crystal; system; method; remark; result
vacant O site near the boundary between non-crystalline HfO2 and non-crystalline InGaZnO4; 4.0 Å into the amorphous InGaZnO4 from interface 1, at a site bonded to 3 Ga; HISS; "one site in one model; includes a wider rearrangement of the stack; not converged with the cell's size; a lower structure may be missing; the same calculation in HSE06 missed its lab check"; spacing of the (q/q−1) and (q+1/q) charge transition levels, U_eff = ε(q/q−1) − ε(q+1/q), at q = +1 -1.60 eV
an interstitial O2 molecule in amorphous In-Ga-Zn oxide (In:Ga:Zn = 1:2:1); at a site beside a void where it rests at charge 0 as a triplet O2 molecule, with O bonded to In at 2.59 Å, and O bonded to In at 2.45 Å; r2SCAN; "a learned potential made the glass; not checked against measurements, and a related check on crystals missed; one site in one model; includes a lasting rearrangement of the glass"; effective correlation energy U_eff 0.88 eV